Calculated properties

r²SCAN+rVV10 predicts that rhombohedral KIrTe2 in R-3m has a formation enthalpy of -0.62 eV per atom.

r²SCAN+rVV10 gives tetragonal Cs4PbSnGe2 in I-4 a crystal density of 5.02 g/cm^3, an E_hull (compound itself excluded from the hull) of 4 meV/atom and an atomization energy per atom of 2.60 eV per atom.

r²SCAN gives CsKAl6O4N4 in C222 a shear modulus of 60 GPa and a modulus of elasticity in tension of 155 GPa.

GGA-PBEsol gives Pd5Hg2Sn in P4/mmm a shear modulus of 53 GPa and a modulus of elasticity in tension of 143 GPa.